Computed values

Calculations on Sb<sub>4</sub>AlNAs<sub>4</sub> (I-4) (lattice fixed to that of Sb<sub>4</sub>GaNAs<sub>4</sub>) with DFT (PBEsol) (remark: without LO-TO splitting) yield a highest zone-center phonon frequency of 381 cm⁻¹.
Calculations on TaRh5 (Cmmm) with DFT (r2SCAN) yield a volume of 14.2 Å³ per atom.